DFT results

FrEuSb (P4/nmm) | r2SCAN+rVV10 | effective DOS Nv (T = 300 K): 4e+21 per cm³ | splitting between the top valence band and the next same-spin band: 0.00 eV | energy offset to the valence-band maximum of the other spin channel: 1.10 eV